{"formula": "potassium thallium yttrium bromide KTl2YBr6", "sg": "#146", "xc": "r2SCAN shifted to the HSE06 gap + spin-orbit coupling", "refractive index at long wavelengths": 1.90, "electronic permittivity": 3.61, "refractive index at 589 nm": 1.96, "birefringence at long wavelengths": 0.044, "birefringence at 589 nm": 0.052, "Abbe number": 20}
{"formula": "NiRh3B2", "sg": "C2/m", "xc": "r2SCAN", "colour CIELAB (L*)": 79, "colour CIELAB (a*)": 1, "colour CIELAB (b*)": 8, "colour CIELAB (C*)": 8}